Simulation summary

At the r²SCAN+rVV10 level, a surface Ta atom (bonded to 10 Ta, and to 2 C and W of the adsorbate; level with the adsorbate-free surface's top heavy atom; one of 2 alike) beside the adsorbed product of the step W(CO)5* → W(CO)4* + CO* (earlier: W(CO)6 dissociates at its bond to CO) on pristine Ta(110) (coverage 0.81 per nm²) (remark: the product may have lower forms) shows a shortest bond length Ta-Ta of 2.72 Å, a longest bond length Ta-Ta of 3.60 Å, a shortest bond length Ta-C (to the adsorbate) of 2.15 Å, a longest bond length Ta-C (to the adsorbate) of 2.21 Å and a bond length Ta-W (to the adsorbate) of 2.65 Å.